Simulation summary

Q: What does r2SCAN meta-GGA give for Pd<sub>72</sub>AuSi<sub>23</sub> (palladium gold silicide) (space group P1)?
A: The heat of formation is -0.58 eV per atom.